First-principles data

Within PBEsol, a vanadium dopant on a Zr site in cubic BaZrO$_3$ (space group Pm$\bar{3}$m) (1 in 8) (remark: doubtful) is found to have a maximum site-projected spin moment of 0.901 μB.

the monoclinic PdSeS(001) surface (space group P2$_1$/c) (5.8 Å film) was studied in PBE, where its EA equals 4.62 eV.

Within r²SCAN, a neutral Si vacancy (site 5 of 5) in W4GeSi7 (space group Amm2) (24-atom cell) is found to have a DOS near E$_F$ (about ±0.4 eV) of 0.301 states/eV per atom.

rhombohedral VNbC$_2$ (space group R$\bar{3}$m) was studied in PBE, where its DOS near E$_F$ (about ±0.4 eV) equals 0.460 states/eV per atom.

the monoclinic AgAl(100) surface (space group P2/m) (8.6 Å film) was studied in PBE+D3 (remark: doubtful: it includes the strain energy of another functional's geometry), where its surface formation energy equals 1.37 J m⁻².

A neutral interstitial Li atom (Li$_{i}$) in monoclinic ordered W$_{0.5}$Mo$_{0.5}$S$_{0.25}$Se$_{1.75}$ (space group Cm) (24-atom cell) was studied in GFN1-xTB (tight binding), where its calculated largest eigenvalue gap in the neighborhood of the Fermi level equals 0.249 eV and its calculated gap between the highest occupied and lowest unoccupied levels equals 0.000 eV.

the rhombohedral WTiC$_2$(11$\bar{2}$0) surface (space group R$\bar{3}$m) (9.1 Å film) was studied in r²SCAN (remark: doubtful: it includes the strain energy of another functional's geometry), where its surface formation energy equals 3.13 J m⁻².

Within PBE, the monoclinic NbMoAs$_4$(100) surface (space group C2/m) (16.8 Å film) is found to have a surface formation energy of 0.19 J m⁻².

Within r²SCAN, a neutral vacant O site (Va$_{O}$) in calcite CaCO$_3$ (30-atom cell) is found to have an avg. 1NN radial relaxation around the defect (+ outward, − inward) of -0.305 Å and a largest displacement magnitude among host-lattice atoms of 0.356 Å.

A P dopant on an O site (P$_{O}$) in a sheet of WO$_2$ (12.5% P) was studied in r²SCAN (remark: doubtful), where its E$_{vac}$ − E$_F$ equals 6.89 eV.

Within PBEsol, the hexagonal RuIr(11$\bar{2}$0) surface (space group P$\bar{6}$m2) (5.4 Å film) is found to have a surface formation energy of 3.73 J m⁻².

trigonal PtSeTe (space group P$\bar{3}$m1) was studied in r2SCAN+D3(BJ), where its V/N equals 22.5 Å3/atom.

Al3B3N3Sb2P (space group P-62m) was studied in vdW-DF-cx (remark: doubtful), where its DOS near E$_F$ (about ±0.4 eV) equals 0.070 states/eV per atom.

hexagonal ordered W$_{0.5}$Mo$_{0.5}$Se$_2$ (space group P$\bar{6}$m2) was studied in rev-vdW-DF2, where its a equals 3.302 Å and its lattice constant c equals 13.06 Å.

trigonal ordered Cd$_{0.5}$Zn$_{0.5}$O (space group P3m1) was studied in r2SCAN+D4, where its compression modulus equals 123 GPa.

orthorhombic Ta$_2$NbSi$_6$ (space group C222) was studied in LDA (remark: doubtful: it includes the strain energy of another functional's geometry), where its ΔH$_{mix}$ relative to TaSi$_2$ (P6222) and NbSi$_2$ (P6222) equals -0.806 meV per atom.

Within r²SCAN, the monoclinic Lu$_2$Si$_2$O$_7$(110) surface (space group C2/m) (10.6 Å film) (remark: doubtful: it includes the strain energy of another functional's geometry) is found to have a surface formation energy of 1.16 J m⁻².

Within PW91, a C dopant on a N site (C$_{N}$) (next to 4 Nb and 2 Ta) in orthorhombic ordered Ta$_{0.5}$Nb$_{0.5}$N (space group Pmm2) (1 in 16) (remark: doubtful: it includes the strain energy of another functional's geometry) is found to have a substitutional energy of 1.96 eV.

monoclinic PbGeSi$_6$C$_6$Sn$_2$ (space group Pm) was studied in rSCAN (remark: doubtful: it includes the strain energy of another functional's geometry), where its ΔH$_{mix}$ relative to GeSi$_3$C$_3$Sn (Pm) and PbSi$_3$C$_3$Sn (Pm) equals 9.614 meV per atom.

A Nb dopant on a Mo site (Nb$_{Mo}$) in 2H-MoS$_2$ (under +1.5% of biaxial strain in the (0001) plane, 1 in 8) was studied in r²SCAN (remark: doubtful: it includes the strain energy of another functional's geometry), where its substitutional energy equals -0.42 eV.

A Nb dopant on a W site (Nb$_{W}$) in trigonal ordered W$_{0.5}$Mo$_{0.5}$STe (space group P3m1) (1 in 4) was studied in PBE (remark: doubtful: it includes the strain energy of another functional's geometry), where its substitutional energy equals -1.18 eV.

Within LDA, the zinc-blende InSb(110) surface (space group F$\bar{4}$3m) (6.9 Å film) is found to have a surface formation energy of 0.55 J m⁻².

orthorhombic FeVO$_4$ (space group Cmcm) was studied in SCAN (remark: not the ground state; doubtful: it includes the strain energy of another functional's geometry), where its formation energy from the elements equals -2.17 eV atom⁻¹. Experimentally, FeVO4 (P-1) has a formation enthalpy of -277.72 kcal/mol (298 K).

Within PBEsol, cubic ordered Rb$_{0.5}$Na$_{0.5}$Ta$_2$O$_6$ (space group F$\bar{4}$3m) is found to have a V/N of 15.9 Å3/atom.

Within LDA, a Cl dopant on a Se site (Cl$_{Se}$) (site 3 of 4) in a sheet of Ta$_3$CrSe$_8$ (1 in 24) is found to have an E$_{vac}$ − E$_F$ of 5.03 eV.

the β-Sn$_3$N$_4$(0001) surface (5.2 Å film) was studied in PET-OMat-S (machine-learned potential), where its surface formation energy equals 1.54 J m⁻².

A Sb dopant on a Nb site (Sb$_{Nb}$) (site 2 of 2) in monoclinic Nb$_2$FeNiS$_2$ (space group Pm) (25% Sb) was studied in WC (remark: doubtful), where its DOS near E$_F$ (about ±0.4 eV) equals 0.696 states/eV per atom.

Within PET-OMAD-S (machine-learned potential), orthorhombic ordered Al$_{0.5}$In$_{0.5}$Sb$_{0.875}$As$_{0.125}$ (space group Fmm2) is found to have a modulus of rigidity (Hill average) of 23.45 GPa, an E$_{Hill}$ of 60.37 GPa, a frequency of the highest optical mode at Γ in the computed cell of 308.9 cm-1, a ΔH$_{mix}$ relative to In$_8$Sb$_7$As (Fmm2) and Al$_8$Sb$_7$As (Fmm2) of 8.744 meV per atom, a Poisson's ratio ν$_H$ in the Hill approximation of 0.287 and an empirically predicted hardness H$_V$ of 3.541 GPa.

Within LDA, a neutral vacant Te site (Va$_{Te}$) (site 1 of 4) in trigonal GeBi$_4$Te$_7$ (space group P$\bar{3}$m1) (36-atom cell, from the pure elements) (remark: doubtful: it includes the strain energy of another functional's geometry) is found to have a defect formation enthalpy ΔH$_f$ of 1.71 eV.

the beta-Si$_3$N$_4$(0001) surface (space group P6$_3$/m) (7.3 Å film) was studied in PBEsol, where its mean nearest-neighbour distance equals 1.681 Å, its slab thickness d between the centres of the outermost atoms equals 6.395 Å and its shortest nearest-neighbor distance equals 1.609 Å.

A Zn dopant on a Co site (Zn$_{Co}$) (6-fold site) in hexagonal YCo$_5$ (space group P6/mmm) (3.33% Zn) was studied in PBEsol, where its a equals 4.840 Å, its lattice constant c equals 3.892 Å, its mean dopant-site bond length (CN = 6) equals 2.422 Å and its per-atom volume change ΔV/V$_0$ equals 0.474 %.

Within HSE06@PBE, In2GaP3 (space group Imm2) is found to have a calculated band gap E$_g$ of 1.55 eV.